First-principles data

crystal; space group; system; method; calculated minimum direct band gap [eV]; experimental value
(0001)-oriented α-gallium oxide surface; R-3c, #167; 9.0 Å film; PBE0@PBE; 5.429; bulk Ga2O3 (corundum, R-3c): smallest direct gap 5.32 eV